{"formula": "θ-CuAl₂ symmetric tilt grain boundary (112)[11̄0] with substitutional Mg on Al sites", "case": "1.21 solute atoms per nm²", "xc": "r²SCAN", "remark": "not checked against measurements; may include another fault beside the boundary; a lower structure may exist", "segregation energy from the same sort of site in bulk CuAl2 (negative if bound) (most stable site) [eV]": -0.37}